Within rev-vdW-DF2, the SiH2I2* → SiHI2* + H* step on Si-terminated t-WSi2(112) at a CH precoverage of 6.4 nm⁻² (1.24 nm² surface supercell) (remark: this method missed its lab check on clean surfaces' barriers; the surface itself rearranges; the layer rearranges into a higher form than its reference, and a lower one may exist; the saddle is mainly another motion than the bond's breaking) is found to have a forward barrier Ea,fwd, referenced to the adsorbed reactant of 0.65 eV, an activation barrier for the back reaction starting from separately adsorbed products of 1.58 eV and a transition-state energy relative to that on the clean surface, both referenced to the gas phase of 0.49 eV. Within RPBE//rev-vdW-DF2, SiH3CH3* → CH3* + SiH3* on Si-terminated NbSi2(10-12) with 3.9 N(CH3)2 nm⁻² preadsorbed (1.53 nm² surface supercell) (remark: an adsorbed state may be short-lived; the surface itself rearranges; the layer rearranges into a higher form than its reference, and a lower one may exist; the reactant is unbound in this method, so this means little) is found to have a forward barrier Ea,fwd, referenced to the adsorbed reactant of 2.94 eV. CN_ad → Cad + N_ad on Ni/Si-terminated NiSi(111) was studied in rev-vdW-DF2 (remark: this method missed its lab check), where its forward barrier Ea,fwd, referenced to the adsorbed reactant equals 1.50 eV. Within r2SCAN+rVV10//rev-vdW-DF2, the reaction Rh(C2H4)2(Cp)* → Rh(C2H4)2* + (Cp)* on Rh(111) precovered with 3.8 NH per nm² (1.57 nm² surface supercell) (remark: the same calculation in rev-vdW-DF2 missed its lab check on clean surfaces' barriers; the energy of spin polarization is rev-vdW-DF2's; only an estimate, as no saddle converged; the slab's lower magnetic state isn't used) is found to have a forward barrier Ea,fwd, referenced to the adsorbed reactant of 0.97 eV. chd* → cyclo[CH2CHCHCHCHCH]* + H* over iridium (111) precovered with 6.8 chlorine atoms per nm² (1.03 nm² cell, chd: 1,3-cyclohexadiene) was studied in r2SCAN+rVV10//rev-vdW-DF2 (remark: the same calculation in rev-vdW-DF2 missed its lab check on clean surfaces' barriers; the barrier may be too high, as the path starts above the reactants' lowest state; the layer rearranges into a higher form than its reference, and a lower one may exist), where its forward barrier Ea,fwd, referenced to the adsorbed reactant equals 0.57 eV and its transition-state energy relative to that on the clean surface, both referenced to the gas phase equals 1.51 eV. Within r2SCAN+rVV10//rev-vdW-DF2, the reaction Cu(acac)2* → Cu(CH3C(O)CHC(CH2)O)(acac)* + H* on Al-terminated θ-CuAl2(001) precovered with 16.4 H per nm² (1.83 nm² cell, acac: acetylacetonate) (remark: the same calculation in rev-vdW-DF2 missed its lab check on clean surfaces' barriers; the surface itself rearranges; the layer rearranges into a higher form than its reference, and a lower one may exist; the barrier may be too high, as the path starts above the reactants' lowest state; may include a further rebuilding of the surface) is found to have a forward barrier Ea,fwd, referenced to the adsorbed reactant of 1.93 eV. the reaction Ru(acac)3* → Ru(CH3C(O)CHC(CH2)O)(acac)2* + H* on Ru(10-15) predosed with 5.9 NH per nm² (1.69 nm² cell, acac: acetylacetonate) was studied in rev-vdW-DF2 (remark: this method missed its lab check on clean surfaces' barriers; the layer rearranges into a higher form than its reference, and a lower one may exist; the search may have missed a lower arrangement of the layer), where its forward barrier Ea,fwd, referenced to the adsorbed reactant equals 0.47 eV, its apparent activation barrier, referenced to the gas-phase reactant equals -2.04 eV and its transition-state energy relative to that on the clean surface, both referenced to the gas phase equals 3.10 eV. the reaction SiH2F2* → SiH2F* + F* on Si-terminated ZrSi2(021) (axes c < a < b) was studied in RPBE//rev-vdW-DF2 (remark: DFT didn't follow the whole path; the reactant is unbound in this method, so this means little), where its forward barrier Ea,fwd, referenced to the adsorbed reactant equals 0.62 eV.